Computed values

CsDyS2 in P6_3/mmc was studied in r2SCAN+rVV10, where its shear modulus equals 29 GPa and its Young modulus equals 72 GPa.

Ta2V3Mn in R-3m was studied in r²SCAN, where its shear modulus equals 100 GPa and its Young modulus equals 261 GPa.

La3Ru in Pnma was studied in r²SCAN, where its shear modulus equals 13 GPa and its Young modulus equals 35 GPa.

ErZr3Ir2 in Fd-3m was studied in r²SCAN, where its shear modulus equals 30 GPa and its Young modulus equals 84 GPa.

Within r2SCAN+rVV10, Tl2Se2S in P21/c is found to have a shear modulus of 10 GPa and a Young modulus of 25 GPa.

TaNb2Be9 in R-3m was studied in r²SCAN, where its shear modulus equals 139 GPa and its Young modulus equals 324 GPa.

Ca16Cr15NbO48 in P-1 was studied in r2SCAN+U, where its shear modulus equals 106 GPa and its Young modulus equals 268 GPa.

Within r²SCAN, Sc2Ni2In in Cmmm is found to have a shear modulus of 40 GPa and a Young modulus of 105 GPa.

Within r²SCAN, LiPr2Zn16 in R3m is found to have a shear modulus of 51 GPa and a Young modulus of 127 GPa.

BaAg2Ge2 in I4/mmm was studied in r2SCAN+rVV10, where its shear modulus equals 37 GPa and its Young modulus equals 95 GPa.

Within r2SCAN+rVV10, Hg2CdSeS2 in Cmc21 is found to have a shear modulus of 14 GPa and a Young modulus of 38 GPa.

Hf3Ni4Ge4 in Immm was studied in LDA, where its shear modulus equals 101 GPa and its Young modulus equals 257 GPa.

GaS2 in C2/m was studied in r2SCAN+rVV10, where its shear modulus equals 24 GPa and its Young modulus equals 60 GPa.

Within r2SCAN+U, Zn7BeFe4(PO4)8 in P1 is found to have a shear modulus of 35 GPa and a Young modulus of 97 GPa.

Within r2SCAN+rVV10, Sr2Mg2P3 in C2/m is found to have a shear modulus of 40 GPa and a Young modulus of 98 GPa.

DyTh2 in P-3m1 was studied in r²SCAN, where its shear modulus equals 34 GPa and its Young modulus equals 82 GPa.

Cu8Au(BC4N4)7(CN)4 in P-42m was studied in r²SCAN, where its shear modulus equals 7 GPa and its Young modulus equals 21 GPa.

smithsonite (ZnCO3) was studied in r²SCAN, where its shear modulus equals 58 GPa and its Young modulus equals 153 GPa.

double perovskite La2MgRuO6 was studied in r²SCAN, where its shear modulus equals 60 GPa and its Young modulus equals 161 GPa.

Within r2SCAN+rVV10, RaY2O2 in I4/mmm is found to have a shear modulus of 18 GPa and a Young modulus of 47 GPa.

Within r²SCAN, Ba2La2O5 in Pnma is found to have a shear modulus of 26 GPa and a Young modulus of 69 GPa.

Within r2SCAN+rVV10, As2O3 in P2_1 is found to have a shear modulus of 14 GPa and a Young modulus of 34 GPa. Experiment gives As2O3 (amorphous) a shear modulus of 4.5 GPa and a Young's modulus of 11.9 GPa.

Within r2SCAN+rVV10, L12 ScIr3 is found to have a shear modulus of 126 GPa and a Young modulus of 328 GPa.

ScIr2O6 in P2_1/m was studied in r²SCAN, where its shear modulus equals 89 GPa and its Young modulus equals 234 GPa.

Within GGA-PBEsol, Ba3Pt8Tl in R3m is found to have a shear modulus of 52 GPa and a Young modulus of 139 GPa.

Within r²SCAN, Tb2NiRh2 in Cmce is found to have a shear modulus of 34 GPa and a Young modulus of 92 GPa.

Within r²SCAN, ZrGeSb in P4/nmm is found to have a shear modulus of 79 GPa and a Young modulus of 190 GPa.

Within r²SCAN, Ti13In3 in Amm2 is found to have a shear modulus of 35 GPa and a Young modulus of 95 GPa.

ZrNi4Pd in F-43m was studied in r²SCAN, where its shear modulus equals 97 GPa and its Young modulus equals 250 GPa.

tetragonal Cu2S was studied in r2SCAN+rVV10, where its shear modulus equals 33 GPa and its Young modulus equals 90 GPa.

CsCl-type RuSi in Pm-3m was studied in r²SCAN, where its shear modulus equals 122 GPa and its Young modulus equals 321 GPa.

Within r²SCAN, Er3Rh7P4 in C2/m is found to have a shear modulus of 82 GPa and a Young modulus of 213 GPa.